Simulation summary

The reaction O-SiMe2(NMe2)* → O-SiHMe2* + MeN=CH2 (β-hydride elimination; following O-H* + SiMe2(NMe2)2 → O-SiMe2(NMe2)* + HNMe2; the grafted Si is bonded to one O of the surface) on α-cristobalite SiO2(101) surface with a single-silanol density of 4.9 nm⁻² (1.63 nm² supercell) was studied in HSE06-D3(BJ)//r²SCAN+rVV10 (remark: not checked against measurements), where its E_act equals 3.69 eV and its reverse barrier height with respect to the products in their adsorbed state equals 1.56 eV. The etch step (*Si)3Si• + BCl3(g) → (*Si)3SiCl + BCl2(g) (the dangling bond taking Cl from BCl3) on (111)-oriented silicon in which every top surface atom carries one H atom (cell area 1.15 nm²) was studied in HSE06-D3(BJ)//r²SCAN+rVV10 (remark: this method missed its lab check on barriers; a state is metallic, and so sensitive to the k-mesh; its electronic state is in doubt; semilocal DFT tends to lower or remove radicals' barriers), where its E(TS) − E(adsorbed reactants) equals 1.02 eV and its ΔE_overall (maximum of later-state minus earlier-state energy, incl. desorption) equals 1.19 eV. The reaction H2O(g) → OH* + H* (dissociative adsorption; OH goes to the Si atom and H to the Ge atom) at neighbouring atoms of two dimers in one row (bare Si and bare Ge) on adsorbate-free Si(001)-(2×1) (2.36 nm² supercell) was studied in RPBE//r²SCAN+rVV10 (remark: r2SCAN+rVV10 missed its lab check on barriers; the adsorbed state is at another site; the path was followed in a higher electronic state), where its surface reaction barrier from the adsorbed reactant, E_act equals 0.57 eV.